Simulation summary

With rev-vdW-DF2, we obtain for NH₂NH(ads) on CO-precovered Mo(321) with a CO areal density of 9.0 × 10^14 cm⁻² (surface cell area 1.11 nm²) (remark: the layer rearranges into a higher form than its reference, and a lower one may exist; the layer has a lower arrangement that the search missed; the search may have missed a lower arrangement of the layer) a minimum adsorbate–surface N–Mo distance of 2.12 Å, a d(N–H) in the adsorbate of 1.03 Å and a r(N–N) within the adsorbate of 1.44 Å.